Relaxed structures from a DFT study of Si on C's site near the interface of SiO2 on 4H-SiC(1-100)

They can include metastable forms and reference structures, such as a clean host or a free molecule. Learned potentials proposed many of the starting structures, and made any amorphous part.

A periodic cell (C79H4O69Si113, charge +2), relaxed in r2SCAN:
265
Lattice="12.3112 0 0 0 10.0772 0 -0.1149 0.7693 25.09" pbc="T T T"
Si 7.596 5.183 0.123
Si 4.471 5.334 0.124
C 4.566 7.206 0.113
C 7.756 7.074 0.169
C 1.486 7.19 0.215
H 3.021 10.038 0.157
Si 10.804 5.168 0.304
Si 1.478 5.308 0.294
C 10.758 7.039 0.339
Si 5.845 2.805 0.864
C 6.014 4.652 0.979
Si 6.13 7.743 1.005
Si 0.041 2.655 1.144
Si 2.979 2.803 1.103
Si 9.484 2.814 1.076
C 9.165 4.599 1.097
Si 3.044 7.777 1.108
C 6.126 9.611 1.095
C 9.23 9.591 1.137
C -0.005 4.537 1.173
C 3.019 4.691 1.174
Si 9.227 7.716 1.175
Si 12.297 7.765 1.171
C 3.034 9.639 1.182
C 12.243 9.64 1.179
Si 1.503 0.192 2.041
Si 4.586 0.201 1.995
C 1.532 2.087 2.043
C 4.505 2.112 1.969
Si 7.555 2.108 2.033
Si 10.735 0.163 2.085
C 10.805 2.071 2.083
Si 7.666 10.008 2.061
C 6.153 7.118 2.83
Si 6.099 5.226 2.856
Si 9.204 5.231 2.928
Si 3.047 5.266 2.938
C 9.221 7.11 2.94
C 12.293 7.11 2.932
C 3.059 7.152 2.903
Si 12.296 5.211 2.951
Si 1.528 2.719 3.826
Si 4.579 2.729 3.776
C 1.52 4.606 3.84
C 4.592 4.61 3.793
C 10.739 4.595 3.818
C 7.655 4.673 3.837
Si 7.67 7.697 3.83
Si 10.76 7.739 3.837
Si 1.524 7.755 3.822
Si 4.61 7.761 3.771
C 1.508 9.643 3.819
C 10.743 9.633 3.848
C 4.607 9.657 3.786
Si 10.77 2.716 3.858
C 7.679 9.569 3.871
Si 7.719 2.839 4.078
Si -0.018 0.191 4.729
Si 3.06 0.193 4.697
Si 6.136 0.178 4.705
Si 9.212 0.177 4.745
C -0.011 2.089 4.72
C 3.065 2.091 4.693
C 6.116 2.084 4.701
C 9.254 2.084 4.786
Si 1.516 5.238 5.621
Si 4.598 5.24 5.583
Si 10.751 5.238 5.611
Si 7.672 5.271 5.635
C 1.521 7.131 5.604
C 4.611 7.137 5.563
C 7.679 7.134 5.619
C 10.755 7.127 5.609
Si -0.016 2.717 6.502
Si 3.055 2.718 6.474
Si 6.135 2.723 6.503
C 3.065 4.607 6.493
C 6.128 4.604 6.473
C 9.219 4.606 6.5
C 12.28 4.605 6.503
Si -0.019 7.751 6.509
Si 3.069 7.751 6.484
Si 6.138 7.76 6.485
Si 9.223 7.758 6.508
C -0.02 9.64 6.5
C 3.059 9.641 6.476
C 6.14 9.647 6.483
C 9.226 9.643 6.513
Si 9.25 2.718 6.555
C 4.595 2.085 7.337
C 1.515 2.088 7.363
C 7.68 2.091 7.37
C 10.781 2.095 7.431
Si 1.52 10.27 7.382
Si 4.596 10.266 7.364
Si 7.682 10.272 7.384
Si 10.768 10.273 7.413
Si -0.037 5.237 8.295
Si 3.063 5.234 8.289
Si 6.129 5.24 8.254
Si 9.223 5.243 8.288
C -0.027 7.128 8.292
C 3.072 7.128 8.269
C 6.153 7.129 8.25
C 9.224 7.133 8.278
Si 1.502 2.708 9.14
Si 4.604 2.72 9.103
Si 7.676 2.72 9.148
C 7.665 4.606 9.111
C 4.607 9.627 9.129
Si 10.776 2.723 9.215
C 1.501 4.596 9.156
C 4.616 4.604 9.177
C 10.739 4.613 9.228
Si 4.629 7.742 9.153
Si 1.525 7.752 9.163
Si 7.686 7.759 9.164
Si 10.744 7.756 9.199
C 1.514 9.638 9.16
C 7.691 9.645 9.153
C 10.769 9.645 9.187
C 3.062 2.055 9.927
C 6.121 2.081 9.973
C 9.21 2.09 10.039
Si 3.069 10.234 10.023
Si 6.139 10.273 10.01
C 0.003 2.104 10.128
Si -0.008 10.277 10.1
Si 9.231 10.279 10.063
Si 1.495 5.244 10.931
Si 7.651 5.248 10.863
C 1.529 7.133 10.938
C 4.674 7.124 10.936
C 7.69 7.144 10.943
Si 4.652 5.232 11
Si 10.736 5.264 11.038
C 10.722 7.155 11.004
Si 3.049 2.711 11.63
Si 6.07 2.687 11.729
Si 9.233 2.687 11.81
C 3.042 4.595 11.758
C 9.12 4.572 11.805
Si 3.119 7.705 11.79
Si -0.016 7.769 11.825
Si 6.183 7.809 11.844
C 3.086 9.576 11.803
C 6.15 9.687 11.775
C 9.233 9.699 11.848
Si 0.002 2.763 11.945
C 6.214 4.559 11.873
C -0.034 4.655 11.941
Si 9.187 7.821 11.89
C -0.008 9.631 11.89
C 4.525 2.096 12.607
C 1.622 2.051 12.671
C 7.609 2.123 12.657
C 10.745 2.088 12.736
Si 1.578 10.221 12.708
Si 4.601 10.282 12.672
Si 7.667 10.324 12.697
Si 10.777 10.289 12.811
O 8.709 4.934 13.168
O 3.294 6.931 13.239
O -0.059 7.11 13.323
Si 7.15 4.465 13.545
Si 2.998 5.342 13.474
O 6.39 7.486 13.465
O 8.978 7.55 13.514
Si 0.088 5.513 13.635
H 10.677 2.479 13.762
O 7.343 2.841 13.889
O 2.132 2.526 13.959
H 4.637 9.82 14.074
Si 3.776 2.777 14.15
O 1.57 5.248 14.209
O 1.726 9.709 14.23
O 7.621 9.708 14.203
O 4.016 4.404 14.334
Si 7.66 8.076 14.353
O 10.823 9.815 14.371
O 11.369 5.085 14.793
O 6.646 5.115 14.89
O 4.217 2.067 15.502
O 2.79 7.731 15.739
Si 1.754 8.986 15.678
O 7.645 7.784 15.938
Si 11.183 9.392 15.905
O 0.23 8.5 15.961
O 11.01 3.083 16.434
Si 11.32 4.673 16.361
Si 6.098 5.155 16.415
O 5.066 6.403 16.465
O 9.943 8.656 16.599
O 11.509 0.6 16.806
Si 3.975 7.518 16.84
O 2.268 10.089 16.76
Si 4.193 2.826 16.939
O 5.481 3.774 16.982
O 2.946 3.848 17.076
O 0.44 4.925 17.115
O 10.109 5.443 17.08
O 4.61 9.016 17.113
Si 8.499 8.332 17.248
O 7.409 5.266 17.301
Si 11.686 2.027 17.46
O 0.924 2.418 17.706
Si 3.571 10.139 17.739
Si 1.521 3.922 17.816
O 7.752 9.619 17.95
O 4.155 1.562 17.954
Si 8.799 5.525 18.026
O 3.224 7.086 18.216
O 8.68 7.135 18.361
O 11.011 2.145 18.918
O 8.906 4.354 19.163
O 3.159 9.577 19.206
O 1.791 4.338 19.353
Si 8.001 10.194 19.478
Si 3.311 7.995 19.555
O 9.577 9.785 19.595
O 7.875 1.773 19.765
O 4.801 7.755 20.135
Si 8.559 3.221 20.302
O 11.677 8.139 20.315
Si 11.27 2.145 20.515
O 2.074 7.576 20.485
O 7.004 9.304 20.466
Si 10.669 9.367 20.702
Si 1.177 4.33 20.841
O 0.185 3.067 21.007
Si 0.586 7.325 21.047
Si 6.104 8.046 21.033
O 11.54 10.7 21.021
O 9.891 2.751 21.106
O 0.355 5.72 21.057
O 6.946 6.66 21.197
O 7.78 4.151 21.429
O 2.409 4.139 21.921
O 9.677 8.98 21.923
Si 7.796 5.626 22.115
O 9.231 6.413 22.359
O 5.495 8.275 22.519
O 0.571 7.892 22.559
Si 9.363 7.894 23.031
O 2.914 8.928 23.059
Si 2.705 4.51 23.454
Si 1.39 8.782 23.601
Si 4.451 8.898 23.551
O 4.057 5.42 23.731
O 7.295 5.446 23.675
O 0.78 10.308 23.671
O 4.944 10.457 23.665
O 10.502 0.855 23.874
O 7.626 0.959 23.862
O 1.428 5.429 23.892
O 8.002 8.281 23.887
H 10.713 5.462 24.003
O 10.643 8.114 24.025
Si 11.993 1.032 24.542
Si 6.113 1.114 24.487
Si 9.073 1.173 24.573
O 5.745 2.716 24.555
O 2.808 3.275 24.557
O -0.1 2.659 24.763
O 9.141 2.822 24.763

A periodic cell (C79H4O69Si113), relaxed in r2SCAN:
265
Lattice="12.3112 0 0 0 10.0772 0 -0.1149 0.7693 25.09" pbc="T T T"
Si 7.627 5.17 0.148
Si 4.492 5.322 0.141
C 4.579 7.2 0.121
C 7.767 7.072 0.178
C 1.502 7.193 0.221
H 3.033 10.039 0.166
Si 10.809 5.189 0.307
Si 1.484 5.309 0.304
C 10.785 7.052 0.337
Si 5.858 2.778 0.923
C 6.028 4.643 0.991
Si 6.143 7.743 1.017
Si 2.982 2.796 1.125
Si 9.432 2.779 1.053
C 9.212 4.607 1.066
Si 3.056 7.777 1.116
C 6.135 9.604 1.106
C 9.244 9.602 1.131
Si 0.036 2.652 1.154
C 0.009 4.543 1.169
C 3.027 4.69 1.176
Si 9.248 7.73 1.166
Si 12.302 7.777 1.168
C 3.045 9.638 1.19
C 12.259 9.646 1.186
Si 1.51 0.202 2.043
Si 4.596 0.208 2.002
C 1.534 2.092 2.048
C 4.487 2.113 1.98
Si 7.62 2.112 1.987
Si 10.742 0.186 2.078
C 10.827 2.086 2.061
Si 7.677 10.027 2.064
C 6.151 7.114 2.838
Si 6.106 5.218 2.86
Si 9.2 5.215 2.898
Si 12.293 5.208 2.943
Si 3.049 5.261 2.941
C 3.061 7.15 2.909
C 9.219 7.108 2.934
C 12.294 7.11 2.931
Si 1.52 2.715 3.826
Si 4.578 2.717 3.788
Si 10.753 2.708 3.83
C 1.519 4.605 3.842
C 4.591 4.605 3.799
C 10.736 4.594 3.811
C 7.654 4.662 3.831
Si 7.671 7.697 3.829
Si 10.754 7.739 3.827
Si 1.52 7.756 3.82
Si 4.612 7.762 3.773
C 1.508 9.643 3.823
C 10.742 9.633 3.845
C 4.607 9.656 3.794
C 7.676 9.562 3.872
Si 7.665 2.797 4.031
Si 3.058 0.194 4.698
Si 6.137 0.188 4.709
Si 9.207 0.179 4.735
Si 12.286 0.193 4.723
C 3.054 2.089 4.703
C 6.093 2.087 4.746
C 12.288 2.09 4.719
C 9.237 2.083 4.772
Si 1.511 5.234 5.618
Si 4.595 5.234 5.583
Si 10.74 5.231 5.597
Si 7.665 5.255 5.617
C 1.516 7.128 5.605
C 4.606 7.133 5.568
C 7.673 7.125 5.619
C 10.749 7.124 5.606
Si -0.03 2.714 6.495
Si 3.047 2.712 6.479
Si 6.109 2.709 6.5
Si 9.232 2.71 6.533
C 3.058 4.604 6.497
C 6.121 4.598 6.478
C 9.212 4.601 6.496
C 12.272 4.604 6.501
Si -0.027 7.749 6.503
Si 3.064 7.749 6.482
Si 6.136 7.756 6.484
Si 9.215 7.753 6.501
C -0.027 9.637 6.5
C 3.053 9.638 6.48
C 6.134 9.641 6.488
C 9.219 9.639 6.512
C 1.502 2.087 7.367
C 4.579 2.083 7.359
C 7.668 2.087 7.372
C 10.767 2.094 7.428
Si 1.511 10.269 7.379
Si 4.591 10.266 7.365
Si 7.675 10.269 7.381
Si 10.757 10.273 7.407
Si 6.122 5.232 8.248
Si 3.057 5.229 8.287
Si 9.213 5.235 8.277
Si 12.264 5.232 8.289
C -0.035 7.125 8.291
C 3.065 7.124 8.272
C 6.144 7.124 8.254
C 9.216 7.128 8.278
Si 1.49 2.703 9.14
Si 4.589 2.71 9.105
Si 7.666 2.713 9.141
C 7.658 4.601 9.111
C 4.598 9.621 9.133
Si 10.76 2.72 9.21
C 1.492 4.594 9.157
C 4.608 4.599 9.181
C 10.732 4.611 9.225
Si 1.517 7.749 9.159
Si 4.622 7.738 9.152
Si 7.678 7.754 9.161
Si 10.735 7.754 9.194
C 1.504 9.636 9.162
C 7.682 9.639 9.155
C 10.76 9.643 9.186
C 3.05 2.052 9.934
C 6.11 2.075 9.977
C 9.2 2.085 10.04
Si 3.061 10.232 10.021
Si 6.13 10.268 10.007
C -0.009 2.103 10.128
Si -0.02 10.277 10.095
Si 9.219 10.279 10.059
Si 1.486 5.24 10.927
Si 7.649 5.239 10.86
C 1.521 7.131 10.939
C 4.664 7.117 10.94
C 7.683 7.138 10.947
Si 4.648 5.224 10.995
Si 10.721 5.263 11.033
C 10.715 7.156 11.004
Si 3.035 2.703 11.631
Si 6.068 2.679 11.731
Si 9.211 2.69 11.813
C 3.034 4.591 11.759
C 9.123 4.566 11.791
Si 3.111 7.701 11.787
Si -0.026 7.769 11.82
Si 6.174 7.804 11.841
C 3.074 9.572 11.806
C 6.139 9.678 11.775
C 9.222 9.697 11.849
Si -0.012 2.759 11.946
C 6.208 4.553 11.872
C -0.042 4.654 11.939
Si 9.178 7.821 11.885
C -0.018 9.631 11.892
C 4.516 2.092 12.607
C 7.605 2.118 12.648
C 1.612 2.053 12.669
C 10.736 2.09 12.733
Si 1.568 10.226 12.7
Si 4.592 10.278 12.666
Si 7.649 10.329 12.688
Si 10.762 10.293 12.801
O 8.698 4.945 13.164
O 3.281 6.928 13.241
O 12.247 7.111 13.323
Si 7.154 4.45 13.538
Si 2.99 5.336 13.466
O 6.382 7.49 13.469
O 8.975 7.56 13.517
Si 0.083 5.512 13.624
H 10.668 2.478 13.76
O 7.307 2.837 13.902
O 2.123 2.522 13.971
Si 3.767 2.774 14.143
H 4.626 9.818 14.07
O 1.562 5.248 14.21
O 1.715 9.719 14.232
O 7.609 9.714 14.202
O 4.005 4.403 14.34
Si 7.654 8.083 14.345
O 10.818 9.819 14.371
O 11.373 5.093 14.802
O 6.648 5.122 14.882
O 4.204 2.071 15.504
O 2.789 7.74 15.738
Si 1.752 8.994 15.672
O 7.646 7.794 15.936
Si 11.181 9.399 15.898
O 0.229 8.507 15.967
O 11.014 3.09 16.443
Si 11.324 4.679 16.364
Si 6.101 5.159 16.399
O 5.068 6.409 16.463
O 9.948 8.664 16.607
O 11.512 0.607 16.803
Si 3.978 7.525 16.833
O 2.268 10.092 16.762
Si 4.191 2.834 16.933
O 5.48 3.781 16.976
O 2.948 3.858 17.09
O 0.439 4.929 17.131
O 10.11 5.446 17.086
O 4.614 9.024 17.105
Si 8.499 8.337 17.244
O 7.406 5.269 17.297
Si 11.691 2.031 17.464
O 0.93 2.422 17.708
Si 3.575 10.144 17.735
Si 1.523 3.927 17.83
O 4.157 1.569 17.952
Si 8.795 5.526 18.026
O 7.756 9.623 17.954
O 3.229 7.095 18.21
O 8.678 7.137 18.357
O 11.022 2.146 18.922
O 8.901 4.351 19.157
O 3.171 9.582 19.203
O 1.796 4.336 19.367
Si 8.009 10.191 19.488
Si 3.323 7.999 19.555
O 9.588 9.788 19.591
O 7.879 1.772 19.771
O 4.816 7.756 20.118
Si 8.558 3.227 20.312
O 11.686 8.142 20.323
Si 11.276 2.146 20.523
O 2.08 7.579 20.473
O 7.008 9.3 20.465
Si 10.668 9.364 20.714
Si 1.189 4.333 20.864
O 0.191 3.07 21.008
Si 6.11 8.037 21.041
O 11.543 10.7 21.019
O 9.896 2.758 21.102
O 0.366 5.726 21.06
Si 0.598 7.333 21.062
O 6.949 6.651 21.192
O 7.782 4.158 21.429
O 2.418 4.139 21.935
O 9.659 8.972 21.907
Si 7.803 5.632 22.136
O 9.237 6.421 22.347
O 5.485 8.259 22.511
O 0.598 7.906 22.561
Si 9.368 7.898 23.045
O 2.936 8.934 23.063
Si 2.717 4.512 23.479
Si 1.414 8.789 23.621
Si 4.471 8.897 23.572
O 4.072 5.418 23.736
O 7.301 5.453 23.683
O 0.811 10.314 23.674
O 4.992 10.446 23.661
O 10.539 0.816 23.864
O 7.655 0.998 23.879
O 1.444 5.443 23.891
O 7.991 8.266 23.878
H 10.769 5.514 23.996
O 10.648 8.147 24.012
Si 6.139 1.122 24.512
Si 12.015 1.035 24.551
Si 9.122 1.218 24.569
O 5.729 2.711 24.583
O 2.812 3.276 24.568
O 9.311 2.851 24.664
O -0.056 2.653 24.762

A periodic cell (C79H4O69Si113, charge +1, net moment 1 μB), relaxed in r2SCAN:
265
Lattice="12.3112 0 0 0 10.0772 0 -0.1149 0.7693 25.09" pbc="T T T"
Si 7.603 5.177 0.13
Si 4.477 5.331 0.132
C 4.573 7.206 0.118
C 7.763 7.07 0.173
C 1.493 7.189 0.217
H 3.028 10.037 0.16
Si 10.804 5.167 0.308
Si 1.48 5.306 0.299
C 10.768 7.034 0.341
Si 5.85 2.799 0.878
C 6.018 4.65 0.981
Si 6.138 7.743 1.012
Si 0.042 2.651 1.148
Si 2.983 2.8 1.113
Si 9.479 2.793 1.055
C 9.172 4.588 1.089
Si 3.05 7.777 1.113
C 6.136 9.614 1.099
C 9.242 9.587 1.129
C 0 4.535 1.172
C 3.022 4.69 1.175
Si 9.238 7.713 1.172
Si 12.3 7.763 1.171
C 3.041 9.638 1.184
C 12.252 9.637 1.18
Si 1.508 0.193 2.043
Si 4.593 0.204 1.999
C 1.535 2.086 2.045
C 4.505 2.112 1.971
Si 7.579 2.113 2.017
Si 10.742 0.163 2.082
C 10.81 2.07 2.074
Si 7.684 10.011 2.056
C 6.153 7.118 2.833
Si 6.101 5.224 2.861
Si 9.199 5.222 2.924
Si 3.047 5.263 2.941
C 9.221 7.106 2.938
C 12.294 7.107 2.932
C 3.06 7.151 2.905
Si 12.294 5.208 2.951
Si 1.525 2.716 3.829
Si 4.58 2.724 3.784
C 1.52 4.604 3.841
C 4.592 4.608 3.795
C 10.737 4.593 3.815
C 7.653 4.671 3.838
Si 7.671 7.698 3.831
Si 10.758 7.737 3.836
Si 1.523 7.754 3.824
Si 4.611 7.762 3.774
C 1.509 9.642 3.82
C 10.744 9.631 3.846
C 4.609 9.657 3.788
Si 10.761 2.712 3.852
C 7.68 9.572 3.865
Si 7.696 2.825 4.062
Si -0.02 0.191 4.728
Si 3.06 0.193 4.699
Si 6.137 0.184 4.708
Si 9.212 0.178 4.743
C -0.016 2.088 4.718
C 3.061 2.09 4.696
C 6.106 2.087 4.722
C 9.247 2.085 4.78
Si 1.514 5.235 5.622
Si 4.597 5.237 5.585
Si 10.745 5.234 5.609
Si 7.667 5.266 5.631
C 1.519 7.129 5.604
C 4.609 7.136 5.564
C 7.676 7.134 5.617
C 10.752 7.125 5.607
Si -0.023 2.716 6.502
Si 3.052 2.715 6.479
Si 6.122 2.716 6.503
Si 9.241 2.715 6.549
C 3.062 4.605 6.494
C 6.125 4.602 6.476
C 9.215 4.605 6.498
C 12.277 4.604 6.502
Si -0.023 7.75 6.509
Si 3.067 7.75 6.485
Si 6.136 7.759 6.487
Si 9.219 7.757 6.508
C -0.024 9.639 6.499
C 3.056 9.64 6.477
C 6.138 9.645 6.483
C 9.223 9.642 6.512
C 4.588 2.085 7.347
C 1.509 2.088 7.364
C 7.673 2.09 7.371
C 10.774 2.096 7.429
Si 1.516 10.27 7.383
Si 4.594 10.267 7.366
Si 7.678 10.271 7.386
Si 10.762 10.274 7.413
Si 3.06 5.231 8.291
Si 6.125 5.235 8.254
Si 9.218 5.239 8.286
Si 12.269 5.235 8.295
C -0.032 7.127 8.291
C 3.068 7.126 8.27
C 6.148 7.127 8.251
C 9.22 7.131 8.279
Si 1.496 2.706 9.143
Si 4.596 2.714 9.105
Si 7.67 2.717 9.148
C 7.661 4.604 9.111
C 4.602 9.624 9.129
Si 10.766 2.722 9.218
C 1.497 4.596 9.156
C 4.612 4.602 9.178
C 10.736 4.614 9.226
Si 4.625 7.74 9.155
Si 1.521 7.751 9.162
Si 7.681 7.757 9.165
Si 10.739 7.757 9.199
C 1.509 9.638 9.16
C 7.686 9.642 9.154
C 10.764 9.645 9.186
C 3.057 2.054 9.93
C 6.115 2.078 9.975
C 9.204 2.088 10.039
Si 3.066 10.234 10.023
Si 6.134 10.271 10.01
C -0.003 2.106 10.128
Si -0.015 10.279 10.099
Si 9.223 10.281 10.063
Si 1.49 5.242 10.931
Si 7.652 5.242 10.864
C 1.525 7.133 10.938
C 4.668 7.12 10.937
C 7.686 7.14 10.945
Si 4.652 5.227 10.999
Si 10.726 5.266 11.038
C 10.719 7.158 11.004
Si 3.041 2.706 11.631
Si 6.072 2.681 11.733
Si 9.216 2.692 11.817
C 3.039 4.593 11.758
C 9.127 4.569 11.792
Si 3.115 7.703 11.788
Si -0.022 7.772 11.822
Si 6.177 7.807 11.842
C 3.079 9.574 11.804
C 6.142 9.68 11.774
C 9.225 9.7 11.849
Si -0.007 2.762 11.95
C 6.211 4.555 11.871
C -0.037 4.657 11.939
Si 9.181 7.823 11.888
C -0.014 9.633 11.891
C 4.52 2.093 12.605
C 7.609 2.119 12.648
C 1.617 2.054 12.667
C 10.742 2.092 12.734
Si 1.572 10.227 12.703
Si 4.596 10.28 12.668
Si 7.653 10.331 12.691
Si 10.766 10.295 12.804
O 8.7 4.948 13.163
O 3.287 6.929 13.24
O -0.061 7.113 13.323
Si 7.156 4.452 13.542
Si 2.995 5.338 13.469
O 6.384 7.49 13.466
O 8.976 7.561 13.516
Si 0.086 5.514 13.628
H 10.673 2.479 13.761
O 7.308 2.838 13.9
O 2.129 2.524 13.967
Si 3.773 2.774 14.145
H 4.63 9.818 14.07
O 1.566 5.249 14.21
O 1.72 9.716 14.23
O 7.611 9.714 14.202
O 4.011 4.403 14.338
Si 7.655 8.083 14.346
O 10.82 9.818 14.37
O 11.373 5.093 14.797
O 6.647 5.124 14.883
O 4.212 2.068 15.503
O 2.79 7.738 15.739
Si 1.753 8.993 15.673
O 7.645 7.792 15.936
Si 11.182 9.398 15.899
O 0.23 8.507 15.965
O 11.012 3.091 16.44
Si 11.324 4.679 16.361
Si 6.102 5.158 16.402
O 5.069 6.407 16.467
O 9.947 8.662 16.604
O 11.508 0.605 16.804
Si 3.978 7.522 16.835
O 2.269 10.092 16.76
Si 4.194 2.831 16.933
O 5.482 3.78 16.979
O 2.949 3.854 17.083
O 0.441 4.929 17.123
O 10.114 5.449 17.086
O 4.613 9.021 17.111
Si 8.499 8.336 17.242
O 7.41 5.266 17.296
Si 11.689 2.031 17.459
O 0.926 2.421 17.707
Si 3.574 10.145 17.734
Si 1.524 3.925 17.819
O 4.158 1.567 17.953
Si 8.797 5.528 18.022
O 7.755 9.623 17.951
O 3.228 7.093 18.214
O 8.677 7.138 18.358
O 11.017 2.147 18.919
O 8.905 4.356 19.16
O 3.166 9.583 19.204
O 1.794 4.337 19.358
Si 8.005 10.194 19.48
Si 3.317 8.001 19.553
O 9.582 9.789 19.597
O 7.877 1.775 19.767
O 4.806 7.759 20.131
Si 8.56 3.226 20.303
O 11.682 8.143 20.318
Si 11.273 2.147 20.517
O 2.078 7.581 20.48
O 7.007 9.305 20.467
Si 10.67 9.367 20.708
Si 1.183 4.332 20.848
O 0.187 3.07 21.009
Si 6.108 8.045 21.036
O 11.542 10.703 21.022
O 9.893 2.756 21.104
O 0.362 5.724 21.057
Si 0.593 7.33 21.051
O 6.948 6.658 21.195
O 7.78 4.154 21.428
O 2.413 4.14 21.926
O 9.674 8.975 21.919
Si 7.799 5.628 22.121
O 9.235 6.413 22.354
O 5.496 8.271 22.518
O 0.583 7.896 22.559
Si 9.369 7.892 23.037
O 2.925 8.927 23.06
Si 2.709 4.511 23.464
Si 1.401 8.781 23.609
Si 4.461 8.897 23.56
O 4.06 5.422 23.733
O 7.297 5.448 23.676
O 0.797 10.309 23.671
O 4.962 10.453 23.665
O 10.521 0.835 23.866
O 7.639 0.968 23.864
O 1.432 5.431 23.893
O 8.002 8.273 23.884
H 10.725 5.469 24.003
O 10.649 8.119 24.022
Si 12.005 1.028 24.546
Si 6.125 1.117 24.494
Si 9.095 1.177 24.566
O 5.745 2.716 24.559
O 2.812 3.275 24.561
O 9.203 2.825 24.718
O -0.085 2.653 24.763
